the gas-phase dissociative electron attachment e⁻ + TaCl4(NEtMe) → TaCl4 + NEtMe⁻ was studied in PBE0-D3(BJ)//ωB97X-D3(BJ) (remark: not checked against measurements), where its thermochemical threshold Eth(0 K) equals 2.69 eV.

Within r2SCAN-D4//ωB97X-D3(BJ), the gas-phase ion-pair formation e⁻ + InMe(NEt2) → In(NEt2)⁺ + CH3⁻ + e⁻ (remark: not checked against measurements) is found to have a thermochemical threshold Eth(0 K) of 7.49 eV.

the gas-phase ion-pair formation e⁻ + CF3OCHF2 → CF3O⁻ + CHF2⁺ + e⁻ (parent molecule: difluoromethyl trifluoromethyl ether) was studied in B2GP-PLYP-D3(BJ)//ωB97X-D3(BJ) (remark: not checked against measurements), where its thermochemical threshold Eth(0 K) equals 8.62 eV.

Within ωB97M-V//ωB97X-D3(BJ), the gas-phase dissociative ionization e⁻ + LaEtCl2 → LaEtCl + Cl⁺ + 2 e⁻ (remark: not checked against measurements) is found to have a thermochemical threshold Eth(0 K) of 18.46 eV.

SI(g) + e⁻ → S(g) + I⁻(g) was studied in PBE0-D3(BJ)//ωB97X-D3(BJ) (remark: not checked against measurements), where its thermochemical threshold Eth(0 K) equals -0.63 eV.

the gas-phase ion-pair formation e⁻ + GeMe3F → GeMe2F⁺ + CH3⁻ + e⁻ was studied in ωB97M-V//ωB97X-D3(BJ) (remark: not checked against measurements), where its thermochemical threshold Eth(0 K) equals 10.40 eV.

dissociative electron ionisation of isolated RhH(PF3) (products: RhH, PF3⁺, 2 e⁻) was studied in CCSD(T)//ωB97X-D3(BJ) (remark: not checked against measurements), where its thermochemical threshold Eth(0 K) equals 13.58 eV.

Within ωB97M-V//ωB97X-D3(BJ), the gas-phase ion-pair dissociation e⁻ + BClI → BCl⁺ + I⁻ + e⁻ (remark: not checked against measurements) is found to have a thermochemical threshold Eth(0 K) of 8.70 eV.

Within r2SCAN-D4//ωB97X-D3(BJ), the gas-phase dissociative ionization e⁻ + 1-C6H12 → nPr + allyl⁺ + 2 e⁻ (parent molecule: 1-hexene, allyl: allyl radical) is found to have a thermochemical threshold Eth(0 K) of 10.97 eV.

dissociative electron capture by gaseous BH(OH)2 to give B(OH)2 + H⁻ was studied in PBE0-D3(BJ)//ωB97X-D3(BJ) (remark: not checked against measurements), where its thermochemical threshold Eth(0 K) equals 3.74 eV.

Within ωB97M-V//ωB97X-D3(BJ), the gas-phase dissociative ionization e⁻ + As(vinyl) → As⁺ + C2H3 + 2 e⁻ (remark: not checked against measurements; an atom's spin-orbit lowering may be too small) is found to have a thermochemical threshold Eth(0 K) of 12.49 eV.

Within CCSD(T)//ωB97X-D3(BJ), the gas-phase dissociative ionization e⁻ + Hf(OEt)2 → Hf(OEt) + OEt⁺ (rearranged) + 2 e⁻ (remark: not checked against measurements) is found to have a thermochemical threshold Eth(0 K) of 11.60 eV.

Within ωB97M-V//ωB97X-D3(BJ), the gas-phase dissociative electron attachment e⁻ + InCl3(OMe2) → InCl2(OMe2) + Cl⁻ (remark: not checked against measurements) is found to have a thermochemical threshold Eth(0 K) of 0.41 eV.

the gas-phase dissociative electron attachment e⁻ + ZrCp(OH) → ZrCp + OH⁻ was studied in CCSD(T)//ωB97X-D3(BJ) (remark: not checked against measurements; a ground state's spin is unsure), where its thermochemical threshold Eth(0 K) equals 4.02 eV.

the gas-phase dissociative electron attachment e⁻ + SiH(NHMe) → Si(NHMe) + H⁻ was studied in ωB97M-V//ωB97X-D3(BJ) (remark: not checked against measurements), where its thermochemical threshold Eth(0 K) equals 2.50 eV.

Within B2GP-PLYP-D3(BJ)//ωB97X-D3(BJ), the gas-phase ion-pair dissociation e⁻ + CoI(CO)3 → Co(CO)3⁺ + I⁻ + e⁻ (remark: not checked against measurements; a ground state's spin is unsure) is found to have a thermochemical threshold Eth(0 K) of 6.77 eV.